DFT results

formula; symmetry; method; theoretical E_gap [eV]
C13H10BrN3O3; P-1; HSE06; 3.63
AuLaCaSe3; P2_1/m; HSE06; 0.56
Pu3NaK4O12; Im-3m; HSE06; 2.32
Ba2LuReO6; Fm-3m; HSE06; 0.77